With r²SCAN+rVV10, we obtain for Ru$_{2}$AgCsO$_{6}$ (space group P$\bar{3}$1m, #162) a mean atomic volume of 16.7 Å^3/atom. With r2SCAN meta-GGA, we obtain for WTl$_{4}$O$_{5}$ (space group F$\bar{4}$3m, #216) a mean atomic volume of 29.6 Å^3/atom. Calculations on Be2GaO4H (space group P-3m1) (no spin) with r²SCAN+rVV10 yield a mean atomic volume of 7.6 Å^3/atom. Calculations on SrLi$_{2}$Si$_{2}$ (space group I4/mmm, #139) with DFT (PBE) yield a mean atomic volume of 21.2 Å^3/atom. With r2SCAN meta-GGA, we obtain for SrPbGeO4 (space group P212121) a mean atomic volume of 15.7 Å^3/atom. Calculations on Al$_{3}$Ni$_{2}$FeY$_{3}$ (space group P$\bar{6}$2m, #189) with r2SCAN meta-GGA yield a mean atomic volume of 18.4 Å^3/atom. Calculations on Lu3BeSiAsS6 (space group P63) with r²SCANh yield a mean atomic volume of 20.2 Å^3/atom. With r2SCAN meta-GGA, we obtain for Sn$_{4}$Ti$_{5}$ (space group P6$_{3}$/mcm, #193) a mean atomic volume of 19.0 Å^3/atom. Calculations on V$_{2}$Mg$_{3}$B$_{10}$ (space group Cmmm, #65) with DFT (PBE) yield a mean atomic volume of 8.7 Å^3/atom. With r²SCAN+U, we obtain for ZnCo3O4 (space group P63mc) a mean atomic volume of 11.9 Å^3/atom. Calculations on PdTeS (space group P$\bar{1}$, #2) with r²SCAN+rVV10 yield a mean atomic volume of 20.8 Å^3/atom. Calculations on MnC2O4 (space group P21/c) with r²SCAN+U+rVV10 yield a mean atomic volume of 10.6 Å^3/atom.